{"formula": "TlKCl₂", "sg": "P3̄m1", "case": "on the lattice of KTlBr2", "xc": "DFT-PBEsol", "elastic constant C33 [GPa]": 25.86, "elastic constant C44 [GPa]": 5.49, "Poisson's ratio (Hill average)": 0.244, "longitudinal speed of sound in a polycrystal [km/s]": 2.247, "transverse speed of sound in a polycrystal [km/s]": 1.308, "elastic Debye temperature [K]": 131.6}